Computed values

Formula & Space group & Case & Functional & Result \\
\hline
trigonal Ge2Si3C3Sn2 & P3m1, #156 & P at the C position (site 1 of 3), 1-in-9 replacement & DFT-r2SCAN & average DOS within approximately ±0.4 eV of the Fermi level 0.109 states/eV per atom \\
antiperovskite Fe3PdN & - & O at the N position, dopant: O, 12.5% & DFT-PBEsol & average DOS within approximately ±0.4 eV of the Fermi level 0.931 states/eV per atom; spin polarization ratio near the Fermi energy -55.56 %; M_tot per cell 63.61 Bohr magnetons; largest local magnetic moment (spin contribution) 2.568 Bohr magnetons \\
Si2GeSn & P3m1 & Bi substituting for Sn (site 2 of 2), 1 in 8 & optB88-vdW & average DOS within approximately ±0.4 eV of the Fermi level 0.124 states/eV per atom \\
layered LiTiO2 & R-3m & Bi substituting for Ti, 25% Bi & DFT-PBE & average DOS within approximately ±0.4 eV of the Fermi level 0.480 states/eV per atom \\